Compound  Space group  Case  Functional  Remark  Result
Cd4Zn2S3Te3  P3m1  Hg_Cd center (site 2 of 4), 1 of 12 replaced  HSE06  doubtful: it includes the strain energy of another functional's geometry  substitutional energy 0.94 eV
Ta7Mo  I4/mmm  -  PBEsol  -  bulk modulus B 215 GPa
fergusonite gadolinium tantalate  C2/c  Bi_Ta center, 1 of 4 replaced  PBEsol  -  calculated maximum gap around the Fermi energy 1.874 eV; calculated gap between the highest occupied and lowest unoccupied levels 1.874 eV
WPt3Ni  C2/c  -  SevenNet-0 (machine-learned potential)  -  bulk modulus B 242 GPa
purple plague (AuAl2)  Fm-3m  -  PBEsol  -  density of states within about 0.2 eV of the Fermi energy 0.305 states/eV per atom; average Fermi velocity 10.91 10⁵ m/s
1T-silicon ditelluride  P-3m1  Cu_Si center, 1 of 9 replaced  r2SCAN+rVV10  -  density of states within about 0.4 eV of the Fermi energy 0.387 states/eV per atom
MgHfPtZn  F-43m  neutral Hf_Pt center, 32-atom host supercell  SG4  -  density of states within about 0.4 eV of the Fermi energy 0.588 states/eV per atom
La3Pd2Pt2Ga4  Immm  -  PBEsol  -  mean Pt–neighbor distance (3 nearest neighbors) 2.537 Å
MgY2S3(100)  I4/mmm  7.6 Å thick film  r2SCAN+SOC  -  work function φ 2.95 eV
ScPdGa4  P21/m  Si_Ga center (5-fold site), 1 of 16 replaced  r²SCAN  -  density of states within about 0.4 eV of the Fermi energy 0.281 states/eV per atom
W2STe3  P-3m1  Ta_W center (next to 6 Te), 1 of 12 replaced  SCAN  doubtful: the moment doesn't fit the electron count, so bands are partly filled on this k-mesh  net spin magnetisation per cell 0.562 μ_B; maximum local spin moment 0.077 μ_B
TiPt2Ga(10-10)  P63/mmc  3.6 Å thick film  r²SCAN  -  density of states within about 0.2 eV of the Fermi energy 1.039 states/eV per atom
Sr2Cu3O5  Immm  -  LDA  -  formation energy from the elements -1.90 eV per atom
Ba2Pd3AgSb4  P-4m2  neutral H_i center, 30-atom host supercell  r²SCAN  -  density of states within about 0.4 eV of the Fermi energy 0.395 states/eV per atom
Ni6SiGe  Fm-3m  -  AM05  doubtful: it includes the strain energy of another functional's geometry  formation energy from the elements -0.44 eV per atom
Au12AgIn3  Amm2  neutral V_Au center (site 2 of 6), supercell size: 32 atoms, reference: pure elements  PET-OMat-S (machine-learned potential)  -  defect formation energy 0.31 eV
BaAuSn(11-20)  P-6m2  7.3 Å thick film  r²SCAN  -  density of states within about 0.2 eV of the Fermi energy 0.756 states/eV per atom
TiPdZnAl  F-43m  -  r²SCAN  -  lattice parameter a 6.191 Å
Sr3Ti2AlO9  P-3m1  Nb_Ti center, 1 of 6 replaced  PBEsol  -  density of states within about 0.4 eV of the Fermi energy 0.324 states/eV per atom
PdNiIn3(10-10)  P-3m1  11.5 Å thick film  HISS  -  calculated band gap E_g 0.00 eV
YCu4As2  P42/mnm  -  rMS-RPBEl  -  density of states within about 0.4 eV of the Fermi energy 0.266 states/eV per atom
Sc2Rh6B  Fm-3m  (111) surface, 18.3 Å film  HSE06  -  calculated band gap E_g 0.00 eV
FeSeO3F  P21/c  N substituting for O (site 1 of 3), 1 in 24  r²SCAN  not the ground state  calculated maximum gap around the Fermi energy 1.169 eV; calculated gap between the highest occupied and lowest unoccupied levels 1.169 eV
Cd6HgS3Te4  R3m  neutral V_S center (site 3 of 3), supercell size: 42 atoms, reference: pure elements  PET-MAD-S 1.6 (machine-learned potential)  -  defect formation energy 2.85 eV